First-principles data

1. orthorhombic InSc2YN4 (Pmmm): DFT-PBEsol (remark: without LO-TO splitting) top zone-centre optical mode 606 cm^-1
2. trigonal CaSrNI (P-3m1), biaxially strained by -1% in the (0001) plane: WC calculated minimum vertical band gap 2.052 eV
3. triclinic Al2BaSiSe6 (P1), biaxially strained by +1.2% in the (010) plane: PBEsol+D3(BJ) calculated minimum vertical band gap 2.539 eV
4. orthorhombic Pt2PdSrO6 (Cmmm), biaxially strained by +1.5% in the (100) plane: DFT-PBEsol lowest optical phonon frequency at Γ (imaginary shown as negative) 106.5 cm^-1
5. hexagonal ZnCoLa (P-6m2), cell parameters taken from LaIrZn: hybrid DFT (HSE06) spin polarization near EF -38.17 %, maximum spin magnetic moment on a single atom 2.037 μ_B
6. BaSr2CaO4 (Cmmm), -2.4% biaxial strain in the (001) plane, other dimensions held: DFT (LDA) calculated minimum vertical band gap 2.480 eV
7. Ba5Sr3Au4 (Cm): DFT (r2SCAN) formation energy from the elements -0.55 eV atom⁻¹
8. cubic AgCuZrMg (F-43m): DFT (LDA) DOS within ~0.2 eV of EF 0.449 states/eV per atom, average vF 4.761 10⁵ m/s
9. cubic GaSrH5 (F-43m): hybrid DFT (HSE06) lowest optical phonon frequency at Γ (imaginary shown as negative) 87.13 cm^-1
10. TiPt6Pd (P4/mmm), +2% biaxial strain in the (001) plane: LAK DOS within ~0.2 eV of EF 0.873 states/eV per atom
11. triclinic ordered MgSn0.75Ge0.25N2 (P1): DFT (r2SCAN) electron effective mass 0.20 m₀
12. B11 AuTi: PET-OMAD-S (machine-learned potential) Voigt–Reuss–Hill shear modulus 69.02 GPa, polycrystalline Young's modulus (Hill) 179.5 GPa, Poisson's ratio (Hill) 0.300, polycrystalline longitudinal sound velocity 4.416 km/s, isotropic aggregate VS 2.359 km/s, Debye temperature (elastic) 308.9 K
13. HfRhPtGa (I-4m2): vdW-DF3-opt1 formation energy from the elements -0.93 eV atom⁻¹
14. rhombohedral Al3CuNbTa (R3m), -1% uniaxial deformation along [1-100]: DFT-PBEsol (remark: without LO-TO splitting) top zone-centre optical mode 554 cm^-1
15. monoclinic InCdLiSe3 (Cm): DFT (r2SCAN) formation energy from the elements -0.95 eV atom⁻¹
16. tetragonal ordered GaAs0.25P0.5Sb0.25 (I-4): PET-OMat-S (machine-learned potential) bulk modulus B 61 GPa